First-principles data

Formula	Space group	System	Method	Remark	Result
Ba2CuGa3Ge4	P-4m2	-	BEEF-vdW	-	density of states within about 0.4 eV of the Fermi level 0.326 states/eV per atom
Ba3O9Ru2Zr	P6_3/mmc	Pb incorporated on the Ru sublattice (PbRu), substituted fraction x = 1/4	HSE	doubtful: the cells may be in different spin or electronic states, so their differences needn't come from the stated change	density of states within about 0.4 eV of the Fermi level 0.072 states/eV per atom
FLaPRh	P4/nmm	neutral F monovacancy (VF), supercell size: 32 atoms	HSE	-	density of states within about 0.4 eV of the Fermi level 0.338 states/eV per atom
AlPt2Ti	P4/mmm	-	HSE	-	density of states within about 0.4 eV of the Fermi level 0.510 states/eV per atom
Pd5Cu2Sb	Fmmm	neutral Sb-on-Cu antisite (site 1 of 2), 32-atom cell	r²SCAN	-	density of states within about 0.4 eV of the Fermi level 0.442 states/eV per atom
YRh2NiB	P2/m	Mn substituting for Ni, 1 in 6	v2-sregTM	-	density of states within about 0.4 eV of the Fermi level 0.346 states/eV per atom; spin polarisation near the Fermi level -5.41 %; net spin moment of the cell 2.11 μB; largest spin moment on one atom 1.421 μB
AlRu2Sc8	Cm	-	LDA	-	density of states within about 0.4 eV of the Fermi level 0.927 states/eV per atom
Au12CuIn3	P4/mmm	neutral Au vacancy (site 2 of 5), 32-atom cell	HSE	-	density of states within about 0.4 eV of the Fermi level 0.275 states/eV per atom
vanadium	Im-3m	Co substitutional (Co_{V}), 6.25% Co-doped	vdW-DF3-opt1	-	density of states within about 0.4 eV of the Fermi level 1.443 states/eV per atom
AgB4Ni7	Imma	dopant pair: middle	r2SCAN+SOC	-	density of states within about 0.4 eV of the Fermi level 0.565 states/eV per atom
Al3Ca2Pt4Sc	P-4m2	neutral Sc antisite on the Al site (ScAl) (8-fold site), supercell size: 30 atoms	r²SCAN	-	density of states within about 0.4 eV of the Fermi level 0.502 states/eV per atom
CrMoW	P3m1	neutral Cr monovacancy (VCr) (next to 3 Cr, 5 Mo and 6 W), supercell size: 36 atoms	optB88-vdW	-	density of states within about 0.4 eV of the Fermi level 0.658 states/eV per atom
Hf2Zr5NbN8	P2/m	-	r2SCAN+SOC	-	density of states within about 0.4 eV of the Fermi level 0.311 states/eV per atom
C4MoSiW2	P3m1	B incorporated on the C sublattice (BC) (next to 3 Mo and 1 W), substituted fraction x = 1/16	r2SCAN+SOC	-	density of states within about 0.4 eV of the Fermi level 0.451 states/eV per atom
Cu8GaAl2	P-1	Ni substituting for Cu (site 3 of 4), 1 in 24	vdW-DF-C09	-	density of states within about 0.4 eV of the Fermi level 0.271 states/eV per atom
monoclinic strontium cobalt tungstate	-	vanadium incorporated on the W sublattice, substituted fraction x = 1/4	GGA-PBEsol	-	density of states within about 0.4 eV of the Fermi level 0.364 states/eV per atom; spin polarisation near the Fermi level -72.11 %; net spin moment of the cell 12.95 μB; largest spin moment on one atom 2.668 μB
CuNbSe2	P6_3mc	neutral Cu interstitial (Cu_{i}), supercell size: 32 atoms	HSE	-	density of states within about 0.4 eV of the Fermi level 0.204 states/eV per atom
Zr4CuP	P4/mcc	neutral P-on-Cu antisite, 24-atom cell	MVS	-	density of states within about 0.4 eV of the Fermi level 0.751 states/eV per atom
Hf3Ta2Ge3	P63/mcm	Pb substituting for Ge, 1 in 12	HSE	-	density of states within about 0.4 eV of the Fermi level 0.412 states/eV per atom
Ba3O7Ru2	I4/mmm	Cl incorporated on the O sublattice (ClO) (site 2 of 3), 3.57% Cl-doped	HSE	-	density of states within about 0.4 eV of the Fermi level 0.020 states/eV per atom; net spin moment of the cell 15 μB; largest spin moment on one atom 1.268 μB
AlCTi2 MAX phase	-	Sn incorporated on the Ti sublattice (SnTi), substituted fraction x = 1/16	BEEF-vdW	-	density of states within about 0.4 eV of the Fermi level 0.399 states/eV per atom
Sc3CoAu2	P4/mmm	neutral Sc-on-Co antisite, 24-atom cell	HISS	-	density of states within about 0.4 eV of the Fermi level 0.424 states/eV per atom; spin polarisation near the Fermi level -1.41 %; net spin moment of the cell 1.716 μB; largest spin moment on one atom 1.725 μB
BiPd6Zr	P4/mmm	neutral Zr antisite on the Pd site (ZrPd) (next to 8 Pd and 4 Zr), supercell size: 32 atoms	HSE	-	density of states within about 0.4 eV of the Fermi level 0.434 states/eV per atom
Ge2Hg3Ni8Zn3	Amm2	-	GGA-PBEsol	-	density of states within about 0.4 eV of the Fermi level 0.582 states/eV per atom
Ba5Ca	P4/mmm	neutral Ca interstitial (Ca_{i}), supercell size: 24 atoms	r²SCAN	-	density of states within about 0.4 eV of the Fermi level 1.434 states/eV per atom
Cu2InRh	I-4m2	-	vdW-DF3-opt1	-	density of states within about 0.4 eV of the Fermi level 0.382 states/eV per atom
Mg5LaAg4	P4/mmm	neutral La vacancy, 40-atom cell	r²SCAN	-	density of states within about 0.4 eV of the Fermi level 0.375 states/eV per atom
Ge3V2Zr3	P6_3/mcm	neutral Zr interstitial (Zr_{i}), supercell size: 32 atoms	r2SCAN+D3(BJ)-ATM	-	density of states within about 0.4 eV of the Fermi level 0.562 states/eV per atom
CuMnTe2	P-4m2	neutral Mn antisite on the Te site (MnTe), supercell size: 32 atoms	GGA-PBEsol	-	density of states within about 0.4 eV of the Fermi level 0.500 states/eV per atom; spin polarisation near the Fermi level 40.33 %; net spin moment of the cell 38.37 μB; largest spin moment on one atom 4.213 μB
Co2Y2Zn	Immm	Pt incorporated on the Co sublattice (PtCo), substituted fraction x = 1/12	GGA-PBEsol	doubtful: it relaxed to a cell whose proportions differ from the given one's by over 8%	density of states within about 0.4 eV of the Fermi level 0.792 states/eV per atom; spin polarisation near the Fermi level -2.85 %; net spin moment of the cell 0.725 μB; largest spin moment on one atom 0.394 μB
Ir2La2P3Pt2	I-4m2	-	r2SCAN+rVV10	-	density of states within about 0.4 eV of the Fermi level 0.344 states/eV per atom
S2TiV	P-31m	-	WC	-	density of states within about 0.4 eV of the Fermi level 0.758 states/eV per atom